Simulation summary

[r2SCAN] melt-quenched amorphous InGaZnO₄ (quench rate 270 K/ps), Ga atom (bonded to 4 O; 3.56 Å from the defect) at interstitial H (charge -1; as a hydroxyl; nearest metals Zn at 2.4 Å, Zn at 2.5 Å, In at 2.7 Å, In at 2.8 Å and Ga at 3.2 Å) (remark: such values missed their lab check; a learned potential made the glass; metals trap two of the electrons, and in HSE06 such forms are almost never as stable as charge +1): quadrupole interaction constant C_Q of the ⁷¹Ga nucleus = -19.5 MHz, ηQ = 0.53
[LAK on r2SCAN geometries] glassy Ga₂O₃, Ga atom (bonded to 4 O; to 5 O without the defect; 3.38 Å from the defect) at an O vacancy (charge 0; the missing O was bonded to 4 Ga; nearest metals Ga at 1.4 Å, Ga at 2.0 Å, Ga at 2.1 Å, Ga at 2.2 Å and Ga at 3.4 Å) (remark: such values missed their lab check; a learned potential made the glass): quadrupole interaction constant C_Q of the ⁷¹Ga nucleus = -20.2 MHz
[LAK on r2SCAN geometries] In-Ga-O in the amorphous phase (In:Ga at. ratio 1:2), Ga atom (bonded to 5 O at 1.86 to 2.02 Å), melt-quench model no. 1, without defects (remark: such values missed their lab check; a learned potential made the glass): quadrupole interaction constant C_Q of the ⁷¹Ga nucleus = 14.9 MHz
[LAK on r2SCAN geometries] amorphous oxide with a metal composition of In:Ga:Zn = 1:1:2, Ga atom (bonded to 4 O; 3.69 Å from the defect) at an O vacancy (charge +2; the missing O was bonded to 1 In, 1 Ga and 2 Zn; nearest metals Zn at 2.4 Å, In at 2.4 Å, Zn at 2.6 Å, Ga at 2.8 Å and Ga at 3.6 Å) (remark: such values missed their lab check; a learned potential made the glass; includes a lasting rearrangement of the glass): quadrupole interaction constant C_Q of the ⁷¹Ga nucleus = -21.2 MHz
[LAK on r2SCAN geometries] In-Ga-O in the amorphous phase (In:Ga at. ratio 2:1), Ga atom (bonded to 4 O; 3.28 Å from the defect) at an O vacancy holding two H (charge +2; as one H on metal and a hydroxyl; the missing O was bonded to 3 In and 1 Ga; nearest metals In at 2.1 Å, Ga at 2.1 Å, In at 2.4 Å, In at 2.6 Å and In at 3.3 Å) (remark: such values missed their lab check; a learned potential made the glass): quadrupole interaction constant C_Q of the ⁷¹Ga nucleus = 16.8 MHz
[HSE06 on r2SCAN geometries] amorphous oxide with a metal composition of In:Ga:Zn = 1:3:2, Ga atom (bonded to 5 O at 1.86 to 2.09 Å), melt-quench model no. 5, without defects (remark: such values missed their lab check; a learned potential made the glass): quadrupole interaction constant C_Q of the ⁷¹Ga nucleus = 13.7 MHz
[r2SCAN] In-Ga-O in the amorphous phase (In:Ga at. ratio 1:1), Ga atom (bonded to 4 O at 1.80 to 1.96 Å), melt-quench model no. 3, without defects (remark: such values missed their lab check; a learned potential made the glass): quadrupole interaction constant C_Q of the ⁷¹Ga nucleus = 23.4 MHz, ηQ = 0.52
[HSE06 on r2SCAN geometries] amorphous oxide with a metal composition of In:Ga:Zn = 5:1:6, Ga atom (bonded to 4 O; 3.94 Å from the defect) at an O vacancy (charge +2; the missing O was bonded to 2 In and 1 Ga; nearest metals In at 2.2 Å, Ga at 2.5 Å, Zn at 3.2 Å, Zn at 3.3 Å and In at 3.3 Å) (remark: such values missed their lab check; a learned potential made the glass; includes a lasting rearrangement of the glass): quadrupole interaction constant C_Q of the ⁷¹Ga nucleus = 12.4 MHz
[LAK on r2SCAN geometries] amorphous In-Ga-Zn oxide (In:Ga:Zn = 2:2:1), Ga atom (bonded to 4 O; 3.73 Å from the defect) at interstitial H (charge +1; as a hydroxyl; nearest metals Ga at 2.4 Å, In at 2.5 Å, Ga at 2.5 Å, Zn at 2.6 Å and Ga at 2.9 Å) (remark: such values missed their lab check; a learned potential made the glass): quadrupole interaction constant C_Q of the ⁷¹Ga nucleus = 17.9 MHz
[HSE06 on r2SCAN geometries] amorphous oxide with a metal composition of In:Ga:Zn = 2:1:1, Ga atom (bonded to 4 O at 1.81 to 1.88 Å), melt-quench model no. 6, without defects (remark: such values missed their lab check; a learned potential made the glass): quadrupole interaction constant C_Q of the ⁷¹Ga nucleus = 12.2 MHz
[r2SCAN] amorphous oxide with a metal composition of In:Ga:Zn = 3:1:2, Ga atom (bonded to 4 O; 1.94 Å from the defect) at an O vacancy (charge +2; the missing O was bonded to 1 In, 1 Ga and 2 Zn; nearest metals Ga at 1.9 Å, In at 2.4 Å, Zn at 2.4 Å, Zn at 2.9 Å and Zn at 3.0 Å) (remark: such values missed their lab check; a learned potential made the glass; includes a lasting rearrangement of the glass): quadrupole interaction constant C_Q of the ⁷¹Ga nucleus = 26.8 MHz, ηQ = 0.12
[r2SCAN] In-Ga-O in the amorphous phase (In:Ga at. ratio 1:5), Ga atom (bonded to 5 O; 2.39 Å from the defect) at an O vacancy holding two H (charge +2; as one H on metal and a hydroxyl; the missing O was bonded to 1 In and 3 Ga; nearest metals Ga at 1.9 Å, Ga at 2.2 Å, Ga at 2.3 Å, In at 2.5 Å and Ga at 3.6 Å) (remark: such values missed their lab check; a learned potential made the glass): quadrupole interaction constant C_Q of the ⁷¹Ga nucleus = -29.5 MHz, ηQ = 0.59
[LAK on r2SCAN geometries] amorphous oxide with a metal composition of In:Ga:Zn = 4:2:3, Ga atom (bonded to 4 O; 3.48 Å from the defect) at an O vacancy holding two H (charge 0; as two H on metals; the missing O was bonded to 3 In; nearest metals In at 2.0 Å, In at 2.2 Å, In at 2.3 Å, Ga at 3.0 Å and Zn at 3.1 Å) (remark: such values missed their lab check; a learned potential made the glass): quadrupole interaction constant C_Q of the ⁷¹Ga nucleus = 19.8 MHz
[HSE06 on r2SCAN geometries] amorphous Ga-Zn oxide (Ga:Zn = 5:1), Ga atom (bonded to 4 O; 3.39 Å from the defect) at an O vacancy holding two H (charge 0; as two H on metals; the missing O was bonded to 3 Ga; nearest metals Ga at 1.6 Å, Ga at 2.0 Å, Ga at 2.1 Å, Ga at 3.5 Å and Ga at 3.5 Å) (remark: such values missed their lab check; a learned potential made the glass): quadrupole interaction constant C_Q of the ⁷¹Ga nucleus = 23.5 MHz